Simulation summary

gas-phase oxidative addition TaHCp2 + NH3 → TaH2(NH2)Cp2 | PBE0-D3(BJ)//ωB97X-D3(BJ) (remark: the same calculation in ωB97M-V missed its lab check on transition metals' reaction enthalpies; strong spin-orbit coupling is left out) | reaction enthalpy at 298 K -82.8 kJ/mol
beta-gallium sesquioxide (C2/m), point defect Re_Ga, charge +3, spin 1/2, on the Ga site with 6 O at a mean 2.00 Å, about Cs symmetry, nucleus: O with 1 Re at 1.88 Å and 2 Ga at 1.92 to 2.13 Å, 1.88 Å from the atom with the most spin, mean of 2 alike | PBEsol on HSE06 geometries | isotropic ¹⁷O hyperfine coupling a 0.73 MHz | axial ¹⁷O hyperfine coupling b (A∥ = a + 2b) -11.0 MHz | quadrupole coupling eQVzz/h of ¹⁷O -2.06 MHz | net spin on the atom (in its Voronoi cell) 0.070 electrons